Calculated properties

Crystal & Case & Functional & Remark & C_Q (e²qQ/h) of ¹¹⁵In [MHz] & Quadrupolar asymmetry \\
\hline
InGaZnO₄ in the amorphous phase & In atom (bonded to 5 O; to 6 O without the defect; 2.51 Å from the defect) at an O vacancy (charge +2; the missing O was bonded to 3 In and 1 Zn; nearest metals In at 2.2 Å, In at 2.4 Å, Zn at 2.5 Å, In at 2.5 Å and Zn at 3.1 Å) & DFT (r2SCAN) & such values missed their lab check, which had only other elements; a learned potential made the glass & 261 & 0.60 \\